First-principles data

Task: estimate the the study of adsorption in BEEF-vdW (on RPBE's structures) result for the (310) surface plane of monoclinic palladium selenide (Pd5Se2) in C2/c (slab: large).
Answer: Bayesian error estimate for the OOH adsorption energy (BEEF-vdW) 0.36 eV